MgZrFe<sub>4</sub> in #216; r2SCAN meta-GGA; electrons per atom (filled shells, Zr 4d): 3.4; band centre from the Fermi level (filled shells, Zr 4d): -2.11 eV; electrons per atom (filled shells, Fe 3d): 6.8; band centre from the Fermi level (filled shells, Fe 3d): -2.28 eV
RbTlGa<sub>2</sub>I<sub>4</sub> in #10; r2SCAN+rVV10; hole mass (along b): 0.37 m_e; hole mass (at 5° from c): 0.39 m_e; hole mass (at 5° from the normal to the bc plane): 0.44 m_e
IrCu3 in R-3m; r2SCAN meta-GGA; states at the Fermi level: 0.51 per eV per atom
ScTaMn<sub>4</sub> in #160; r2SCAN meta-GGA; formation energy: 0.0 eV/atom
Rb3Pu(PO4)2 in C2/m; r2SCAN meta-GGA; volume: 17 Å³/atom
RbMnScTe<sub>3</sub> in #63; r2SCAN+rVV10 shifted to the HSE06 gap; refractive index at 589 nm (along a): 3.64; refractive index at 589 nm (along b): 2.80; refractive index at 589 nm (along c): 3.68
MoMnSb in #216; r2SCAN meta-GGA; states at Fermi level with spin-orbit coupling: 0.07 per eV per atom
Sc<sub>4</sub>RhPd<sub>2</sub> in #65; r2SCAN meta-GGA; interband ε2 (3 eV): 7.9; interband ε2 (5 eV): 11
C<sub>6</sub>H<sub>15</sub>NO<sub>2</sub> in #2; r2SCAN+rVV10; distance to the next valence band: 0.07 eV
Sc<sub>3</sub>IrAu<sub>2</sub> in #123; r2SCAN meta-GGA; width of hyperbolic range: 0.00 eV; mean interband ε2 from 800 to 2500 nm: 27
RbFeH4 in C2/m; r2SCAN meta-GGA; mean Bader basin volume (Rb): 28.7 Å³; mean Bader basin volume (Fe): 11.4 Å³; mean Bader basin volume (H): 8.7 Å³
Sr<sub>2</sub>PtZn<sub>3</sub>Ga<sub>4</sub> in #115; r2SCAN meta-GGA; plasma frequency: 5.44 eV; rms Fermi velocity: 7.42 ×10⁵ m/s; resistivity times mean free path: 12.9 ×10⁻¹⁶ Ω m²; lowest plasma frequency: 3.81 eV; highest plasma frequency: 6.10 eV; resistivity times mean free path along best axis: 10.1 ×10⁻¹⁶ Ω m²